amorphous In-Zn mixed oxide with a molar In-to-Zn ratio of 1:3, O atom (bonded to 2 In and 2 Zn; 3.34 Å from the defect) at an O vacancy (charge +2; the missing O was bonded to 1 In and 3 Zn; nearest metals Zn at 2.1 Å, Zn at 2.1 Å, In at 2.5 Å, Zn at 2.8 Å and In at 3.3 Å) by r2SCAN (remark: such values missed their lab check; a learned potential made the glass) → quadrupole coupling C_Q of ¹⁷O 3.90 MHz, field-gradient asymmetry η 0.78
amorphous In-Ga mixed oxide with a molar In-to-Ga ratio of 1:2, O atom (bonded to 1 In and 2 Ga; 3.16 Å from the defect) at an O vacancy (charge +2; the missing O was bonded to 1 In and 2 Ga; nearest metals Ga at 2.4 Å, In at 2.5 Å, Ga at 2.5 Å, In at 3.1 Å and Ga at 3.6 Å) by LAK on r2SCAN geometries (remark: such values missed their lab check; a learned potential made the glass; includes a lasting rearrangement of the glass) → quadrupole coupling C_Q of ¹⁷O 5.59 MHz
amorphous In-Ga mixed oxide with a molar In-to-Ga ratio of 1:5, O atom (bonded to 3 Ga at 1.87 to 1.99 Å), defect-free, quenched sample 5 by LAK on r2SCAN geometries (remark: such values missed their lab check; a learned potential made the glass) → quadrupole coupling C_Q of ¹⁷O 4.69 MHz
a-InGaZnO (In:Ga:Zn = 1:3:6), O atom (bonded to 2 Ga and 1 Zn; 3.70 Å from the defect) at interstitial H (charge +1; as a hydroxyl; nearest metals Ga at 2.4 Å, Ga at 2.5 Å, Zn at 2.6 Å, Zn at 2.7 Å and Ga at 2.9 Å) by HSE06 on r2SCAN geometries (remark: such values missed their lab check; a learned potential made the glass) → quadrupole coupling C_Q of ¹⁷O 5.42 MHz
a-InGaZnO4 model prepared by cooling at 3 K/ps, O atom (bonded to 1 In, 1 Ga and 1 Zn; 3.42 Å from the defect) at an O vacancy holding one H (charge -1; as H on metal; the missing O was bonded to 1 In, 1 Ga and 1 Zn; nearest metals Ga at 1.6 Å, In at 1.9 Å, Zn at 1.9 Å, Ga at 3.2 Å and In at 3.5 Å) by LAK on r2SCAN geometries (remark: such values missed their lab check; a learned potential made the glass; metals trap two of the electrons, and in HSE06 such forms are almost never as stable as charge +1; includes a lasting rearrangement of the glass; the sign means little, as η is near 1) → quadrupole coupling C_Q of ¹⁷O 2.91 MHz
a-InGaZnO (In:Ga:Zn = 3:2:1), O atom (bonded to 3 In and 1 Ga; 3.17 Å from the defect) at interstitial H (charge -1; as a hydroxyl; nearest metals In at 2.5 Å, In at 2.6 Å, Ga at 2.6 Å, In at 2.6 Å and In at 2.8 Å) by r2SCAN (remark: such values missed their lab check; a learned potential made the glass; it may ionize in a larger cell; metals trap two of the electrons, and in HSE06 such forms are almost never as stable as charge +1; the sign means little, as η is near 1) → quadrupole coupling C_Q of ¹⁷O 2.09 MHz, field-gradient asymmetry η 0.93
amorphous In-Ga-Zn oxide (In:Ga:Zn = 1:3:2), O atom (bonded to 1 Ga and 3 Zn; 2.84 Å from the defect) at an O vacancy (charge 0; the missing O was bonded to 2 Ga and 2 Zn; nearest metals Zn at 1.5 Å, Ga at 1.5 Å, Zn at 2.3 Å, Ga at 2.3 Å and Ga at 3.5 Å) by r2SCAN (remark: such values missed their lab check; a learned potential made the glass) → quadrupole coupling C_Q of ¹⁷O 2.66 MHz, field-gradient asymmetry η 0.78
amorphous In-Zn mixed oxide with a molar In-to-Zn ratio of 1:2, O atom (bonded to 4 Zn; 3.34 Å from the defect) at an O vacancy with one H 4.2 Å away (charge -1; as H on metal; the missing O was bonded to 2 In and 2 Zn; the metals nearest to the vacant site are In at 1.6 Å, Zn at 2.0 Å, Zn at 2.5 Å, In at 3.1 Å and Zn at 3.3 Å) by LAK on r2SCAN geometries (remark: such values missed their lab check; a learned potential made the glass; it may ionize in a larger cell; metals trap two of the electrons, and in HSE06 such forms are almost never as stable as charge +1) → quadrupole coupling C_Q of ¹⁷O -3.41 MHz
amorphous In-Ga mixed oxide with a molar In-to-Ga ratio of 2:1, O atom (bonded to 3 In; 3.08 Å from the defect) at an O vacancy with one H 4.4 Å away (charge +1; as H on metal; the missing O was bonded to 1 In and 2 Ga; the metals nearest to the vacant site are Ga at 2.1 Å, Ga at 2.5 Å, In at 2.7 Å, In at 3.1 Å and Ga at 3.2 Å) by LAK on r2SCAN geometries (remark: such values missed their lab check; a learned potential made the glass) → quadrupole coupling C_Q of ¹⁷O -2.12 MHz
a-InGaZnO (In:Ga:Zn = 1:4:1), O atom (bonded to 1 In and 2 Ga; 2.84 Å from the defect) at an O vacancy (charge 0; the missing O was bonded to 3 Ga; nearest metals Ga at 1.2 Å, Ga at 1.7 Å, Ga at 3.0 Å, Zn at 3.1 Å and Ga at 3.5 Å) by LAK on r2SCAN geometries (remark: such values missed their lab check; a learned potential made the glass) → quadrupole coupling C_Q of ¹⁷O 4.41 MHz
a-InGaZnO (In:Ga:Zn = 2:1:3), O atom (bonded to 1 In and 3 Zn; 3.21 Å from the defect) at an O vacancy holding one H (charge -1; as H on metal; the missing O was bonded to 1 In and 3 Zn; nearest metals In at 1.6 Å, Zn at 2.0 Å, Zn at 2.0 Å, Zn at 2.2 Å and Zn at 3.1 Å) by HSE06 on r2SCAN geometries (remark: such values missed their lab check; a learned potential made the glass; it may ionize in a larger cell; metals trap two of the electrons, and in HSE06 such forms are almost never as stable as charge +1) → quadrupole coupling C_Q of ¹⁷O 2.73 MHz
amorphous In-Ga mixed oxide with a molar In-to-Ga ratio of 1:1, O atom (bonded to 3 In and 1 Ga; to 2 In and 1 Ga without the defect; 3.58 Å from the defect) at an O vacancy with one H 3.4 Å away (charge -1; as H on metal; the missing O was bonded to 3 In and 1 Ga; the metals nearest to the vacant site are In at 1.5 Å, In at 2.0 Å, Ga at 2.2 Å, In at 3.3 Å and Ga at 3.6 Å) by HSE06 on r2SCAN geometries (remark: such values missed their lab check; a learned potential made the glass; metals trap two of the electrons, and in HSE06 such forms are almost never as stable as charge +1) → quadrupole coupling C_Q of ¹⁷O 2.66 MHz
amorphous In-Ga mixed oxide with a molar In-to-Ga ratio of 3:1, O atom (bonded to 1 In and 2 Ga; 3.66 Å from the defect) at an O vacancy (charge 0; the missing O was bonded to 4 In; nearest metals In at 1.8 Å, In at 2.0 Å, In at 2.4 Å, In at 2.6 Å and In at 3.3 Å) by HSE06 on r2SCAN geometries (remark: such values missed their lab check; a learned potential made the glass; it may ionize in a larger cell) → quadrupole coupling C_Q of ¹⁷O 3.08 MHz
amorphous Ga-Zn mixed oxide with a molar Ga-to-Zn ratio of 1:5, O atom (bonded to 2 Ga and 1 Zn; 3.95 Å from the defect) at interstitial H (charge +1; as a hydroxyl; nearest metals Zn at 2.3 Å, Zn at 2.3 Å, Zn at 2.4 Å, Zn at 2.6 Å and Zn at 2.9 Å) by HSE06 on r2SCAN geometries (remark: such values missed their lab check; a learned potential made the glass) → quadrupole coupling C_Q of ¹⁷O 6.15 MHz
amorphous Ga-Zn mixed oxide with a molar Ga-to-Zn ratio of 1:1, O atom (bonded to 2 Ga and 1 Zn; 3.11 Å from the defect) at an O vacancy (charge +2; the missing O was bonded to 2 Ga and 2 Zn; nearest metals Ga at 2.2 Å, Zn at 2.4 Å, Zn at 2.5 Å, Ga at 2.6 Å and Ga at 3.2 Å) by HSE06 on r2SCAN geometries (remark: such values missed their lab check; a learned potential made the glass) → quadrupole coupling C_Q of ¹⁷O 5.25 MHz
a-InGaZnO (In:Ga:Zn = 2:3:1), O atom (bonded to 1 In and 2 Ga at 1.82 to 2.10 Å), defect-free, quenched sample 7 by LAK on r2SCAN geometries (remark: such values missed their lab check; a learned potential made the glass) → quadrupole coupling C_Q of ¹⁷O 4.82 MHz
amorphous In-Zn mixed oxide with a molar In-to-Zn ratio of 5:1, O atom (bonded to 2 In and 1 Zn; 3.30 Å from the defect) at interstitial H (charge -1; as H on metal; nearest metals In at 1.9 Å, In at 2.0 Å, In at 2.8 Å, Zn at 3.0 Å and In at 3.2 Å) by HSE06 on r2SCAN geometries (remark: such values missed their lab check; a learned potential made the glass; usually not the lowest form at this charge; includes a lasting rearrangement of the glass) → quadrupole coupling C_Q of ¹⁷O 6.63 MHz
amorphous In-Zn oxide (In:Zn = 1:5), O atom (bonded to 2 In and 2 Zn; 3.65 Å from the defect) at an O vacancy holding two H (charge +2; as one H on metal and a hydroxyl; the missing O was bonded to 4 Zn; nearest metals Zn at 1.9 Å, Zn at 2.0 Å, Zn at 2.2 Å, Zn at 2.4 Å and Zn at 2.7 Å) by r2SCAN (remark: such values missed their lab check; a learned potential made the glass) → quadrupole coupling C_Q of ¹⁷O 1.81 MHz, field-gradient asymmetry η 0.55
amorphous Ga-Zn mixed oxide with a molar Ga-to-Zn ratio of 5:1, O atom (bonded to 3 Ga; 2.85 Å from the defect) at an O vacancy (charge 0; the missing O was bonded to 3 Ga; nearest metals Ga at 1.5 Å, Ga at 1.5 Å, Ga at 2.0 Å, Ga at 3.2 Å and Zn at 3.3 Å) by r2SCAN (remark: such values missed their lab check; a learned potential made the glass) → quadrupole coupling C_Q of ¹⁷O 6.10 MHz, field-gradient asymmetry η 0.52
a-InGaZnO (In:Ga:Zn = 1:2:1), O atom (bonded to 2 In and 1 Ga; 3.29 Å from the defect) at interstitial H (charge -1; as H on metal; nearest metals Ga at 1.7 Å, In at 2.1 Å, Zn at 3.5 Å, Ga at 3.6 Å and Ga at 3.8 Å) by r2SCAN (remark: such values missed their lab check; a learned potential made the glass; usually not the lowest form at this charge; includes a lasting rearrangement of the glass) → quadrupole coupling C_Q of ¹⁷O 5.11 MHz, field-gradient asymmetry η 0.64
amorphous In-Zn mixed oxide with a molar In-to-Zn ratio of 2:1, O atom (bonded to 4 In; 3.41 Å from the defect) at an O vacancy with one H 4.4 Å away (charge -1; as H on metal; the missing O was bonded to 2 In and 2 Zn; the metals nearest to the vacant site are In at 1.8 Å, In at 2.0 Å, Zn at 2.2 Å, Zn at 3.2 Å and In at 3.5 Å) by r2SCAN (remark: such values missed their lab check; a learned potential made the glass; the structure isn't a minimum in HSE06; it may ionize in a larger cell; metals trap two of the electrons, and in HSE06 such forms are almost never as stable as charge +1; the sign means little, as η is near 1) → quadrupole coupling C_Q of ¹⁷O 1.68 MHz, field-gradient asymmetry η 0.95
In2O3 (amorphous), O atom (bonded to 4 In at 2.11 to 2.43 Å), defect-free, quenched sample 7 by LAK on r2SCAN geometries (remark: such values missed their lab check; a learned potential made the glass) → quadrupole coupling C_Q of ¹⁷O -2.01 MHz
amorphous Ga-Zn mixed oxide with a molar Ga-to-Zn ratio of 2:1, O atom (of a hydroxyl; neighbours Zn at 1.98 Å (which has 4 O), Ga at 2.03 Å (5 O); H at 0.968 Å; 0.97 Å from the defect) at interstitial H (charge +1; as a hydroxyl; nearest metals Zn at 2.3 Å, Ga at 2.4 Å, Zn at 2.8 Å, Ga at 3.0 Å and Ga at 3.1 Å) by r2SCAN (remark: such values missed their lab check; a learned potential made the glass) → quadrupole coupling C_Q of ¹⁷O -6.02 MHz, field-gradient asymmetry η 0.45